PBEsol predicts that CaSF (space group C2/m) has a mean electron mass of 0.91 electron masses.
PBEsol predicts that In4Al3P6Sb (space group R3m) has a mean electron mass of 0.10 electron masses.
rVV10 gives C4H6AuF6N2P (space group Pa-3) (under uniaxial strain of -2% in the [110] direction) a uniaxial stress, positive in tension of -0.334 GPa.
PBEsol predicts that Ta8CP3 (space group P422) has a volume of 14.7 Å³ per atom.